Computed values

Q: What does PBEsol give for Re on the Sc site (ReSc) in rock salt scandium mononitride (with 6.25% rhenium)?
A: The lattice parameter a is 4.440 angstrom, the avg. dopant–NN distance (6 neighbors) is 2.170 angstrom and the lattice volume change on a per-atom basis is -1.766 %.

Q: What does r2SCAN give for As3GaIn6P4 (space group Cm)?
A: The lattice parameter a is 29.97 angstrom, the lattice constant b is 4.186 angstrom and the c-axis lattice parameter is 5.924 angstrom.

Task: estimate the SCAN+rVV10 result for neutral Al on the Ag site (AlAg) (site 2 of 2) in Ag3Al6Zn (space group P-3m1) (40-atom supercell).
Answer: mean density of states in a window of roughly ±0.4 eV centred on E_F 0.318 states/eV per atom

Task: estimate the PBEsol result for CaO8Ti2W (space group C2/m).
Answer: isotropic aggregate V_S 3.276 km/s and Debye characteristic temperature from elastic data 472.3 K

Task: estimate the MS-PBEl result for the (11-20) surface of Rb3Na2AuSb2 (space group R-3m) (11.5 Å film).
Answer: E_vac − E_VBM 2.5 eV

Task: estimate the HSE06 result for AsCuGeSe (space group R3m).
Answer: computed bandgap 0.0 eV

Task: estimate the vdW-DF3-opt2 result for AsAu2O8P (space group P-4).
Answer: bulk modulus 60 GPa

Q: What does PBEsol give for BiSc3Te2 (space group I4/mmm)?
A: The mean density of states in a window of roughly ±0.2 eV centred on E_F is 0.612 states/eV per atom.

Q: What does BLYP give for neutral Si on the C site (SiC) in CGe4Si4Sn (space group I-4m2) (50-atom supercell, elemental reference states) (remark: doubtful: it includes the strain energy of another functional's geometry)?
A: The formation enthalpy is -1.6 eV.

Task: estimate the r2SCAN result for CdMg4O6Zn (space group C2) (remark: doubtful: it includes the strain energy of another functional's geometry).
Answer: enthalpy of mixing ΔH_mix from the C2/c end members Mg2ZnO3 and Mg2CdO3 9.988 meV atom⁻¹

Task: estimate the PBEsol result for the (100) surface of YAu2Ga2 (space group P4/nmm) (8.5 Å film) (remark: doubtful: the cells may differ in a second way, such as a distortion that only some of them made, so their differences needn't come from the stated change).
Answer: mean density of states in a window of roughly ±0.2 eV centred on E_F 0.425 states/eV per atom

Task: estimate the r2SCAN+D3(BJ) result for a neutral S-site vacancy (VS) in SSeZr (space group P2/m) (24-atom supercell) (remark: doubtful: the moment doesn't fit the electron count, so bands are partly filled on this k-mesh).
Answer: cell spin magnetic moment 1.776 μB and maximum atom-resolved spin moment 0.199 μB

Q: What does HSE03 give for AsPd3Se (space group C2/m)?
A: The mean density of states in a window of roughly ±0.2 eV centred on E_F is 0.461 states/eV per atom.

Q: What does SCAN+rVV10 give for an IrRu5(10-10) slab (space group P-62m) (4.0 Å thick)?
A: The work function is 4.5 eV.

Task: estimate the HSEsol result for AlCa2Zn3 (space group P63/mmc).
Answer: computed bandgap 0.0 eV

Q: What does r2SCAN give for a CoSiSr(100) slab (space group P4/nmm) (7.7 Å thick)?
A: The surface energy is 1.2 J m⁻².